compound  system  method  remark  adsorption energy difference from the bare surface (positive if weaker) [eV]
CH3O adsorbed on C6H6-precovered Mo(110) with 1.7 C6H6 per nm²  1.75 nm² cell  r2SCAN+rVV10//rev-vdW-DF2  the same calculation in rev-vdW-DF2 missed its lab check on clean surfaces; the clean surface's cell may differ in width  0.14